Task: estimate the DFT (PBEsol) result for NaSO4(0 0 1) surface (P-1) (17.3 Å thick film).
Answer: ionization potential 7.23 eV

Q: What does DFT (PBEsol) give for Co5Pt2 (C2/m)?
A: The lowest Γ-point phonon frequency excluding acoustic modes (imaginary reported as negative) is 98.83 1/cm.

Task: estimate the PBEsol+DMFT result for a neutral Cr-site vacancy in Mo2CrPtN (P4/mmm) (30 atoms per supercell).
Answer: largest screened d-shell local moment in the paramagnetic phase 1.701 μB and highest instantaneous on-site magnetic moment of the d electrons 2.615 μB

Task: estimate the BEEF-vdW result for a neutral Hf-site vacancy in MgMnHfSe4 (Imma) (28 atoms per supercell).
Answer: D(E) averaged from about 0.4 eV below to about 0.4 eV above EF 0.397 states/eV per atom, total spin magnetic moment of the cell 0.014 μB and maximum atom-resolved spin moment 3.699 μB

Task: estimate the r2SCAN+SOC result for Y6CSe5 (C2/m) (remark: doubtful: it includes the strain energy of another functional's geometry).
Answer: ΔEf -1.88 eV atom⁻¹

Q: What does hybrid DFT (HSE06) give for Hf2TiC2(1 0 0) surface (C2/m) (9.5 Å thick film) (remark: doubtful: it includes the strain energy of another functional's geometry)?
A: The surface energy γ is 2.86 J/m2.

Task: estimate the DFT (r2SCAN) result for Ca3Mg4Y2(11-20) surface (P-3m1) (11.0 Å thick film).
Answer: D(E) averaged from about 0.2 eV below to about 0.2 eV above EF 1.121 states/eV per atom

Task: estimate the EAM (force field) result for NiPd7Al8 (R3).
Answer: maximum zone-centre phonon frequency ω_max of the modelled cell 300.6 1/cm and E_mix (ref. PdAl and NiAl, both P213) 0.430 meV/atom

Task: estimate the hybrid DFT (HSE06) result for Y5Ga3Ge (Cm).
Answer: ΔEf -0.75 eV atom⁻¹

Q: What does hybrid DFT (HSE06) give for BaMnN3(1 0 0) surface (Cmcm) (6.2 Å thick film) (remark: doubtful: it includes the strain energy of another functional's geometry)?
A: The surface energy γ is 0.64 J/m2.

Q: What does DFT (PBEsol) give for Ge incorporated on the Al sublattice in Y4RhAl (F-43m) (1 out of 4)?
A: The D(E) averaged from about 0.4 eV below to about 0.4 eV above EF is 0.843 states/eV per atom.

Q: What does hybrid DFT (HSE06) give for Fe incorporated on the Pt sublattice in lithium hexahydridoplatinate(IV) (Li2PtH6) (Fm-3m) (1 out of 8) (remark: doubtful: it includes the strain energy of another functional's geometry)?
A: The energy of substitution is 3.61 eV.